Calculations on Ni(CO) on the Ni/Si-terminated (111) surface of NiSi with rev-vdW-DF2 yield a d_min(Ni–Si), adsorbate Ni to surface Si of 2.26 Å, a shortest Ni_ads–Ni_surf distance of 2.49 Å, a d(Ni–C) in the adsorbate of 1.76 Å and a d(C–O) in the adsorbate of 1.15 Å.